| Crystal | Theory | Product Hirshfeld net charge on the reaction-site Si [e] |
|---|---|---|
| the gas-phase insertion SiCl4 + SiHCl → SiHCl2SiCl3 | ωB97X-D3(BJ) | 0.25 |